crystal, symmetry, system, functional, result
Fe5Rh3, "Im-3m, No. 229", -, WC, density of states within about 0.4 eV of the Fermi level 0.869 states/eV per atom; spin polarisation near the Fermi level -44.29 %; largest spin moment on one atom 3.013 μB
Mo3N2(10-11) slab, "R-3c, No. 167", 8.3 Å thick, BEEF-vdW, work function 4.34 eV